* monoclinic Mg6Be24Se25S5 (space group #6): r²SCAN+rVV10 total magnetic moment per atom 0.00 Bohr magnetons per atom
* orthorhombic Sn4O2IBrF2 (space group #53): r²SCAN total magnetic moment per atom 0.00 Bohr magnetons per atom
* triclinic Fe3Ga2Al6 intermetallic (space group #2): r²SCAN total magnetic moment per atom 0.00 Bohr magnetons per atom
* KBaSb (space group F-43m): r²SCAN total magnetic moment per atom 0.00 Bohr magnetons per atom